DFT results

With LDA, we obtain for magnesium cadmium zinc oxide (Mg$_{2}$CdZnO$_{4}$) in P3m1 (P = 3 GPa) (remark: without LO-TO splitting) a highest-frequency Γ mode without LO–TO splitting of 661 cm^-1. With AM05, we obtain for manganese platinum nickel antimonide (Mn$_{3}$PtNi$_{2}$Sb$_{3}$) in P3m1 ((0001) biaxial strain, ε = -1%) a total magnetic moment per atom of 1.3 μB per atom.